First-principles data

The band of the rock of CH3 bonded to C (mixed with the rock of CH2 bonded to C and Ru; the higher in wavenumber of 2 such; one mode per cell) at the reacting site after the step O-H* + Ru(EtCp)(dmpd) → O-Ru(dmpd)* + EtCpH (dmpd = 2,4-dimethylpentadienyl) on (101) surface of α-cristobalite SiO₂ with 4.9 Q³ silanols/nm² (1.6 nm² cell) was studied in rev-vdW-DF2 (remark: such values missed their lab check in r2SCAN+rVV10; the product may have lower forms), where its harmonic frequency equals 1049 1/cm.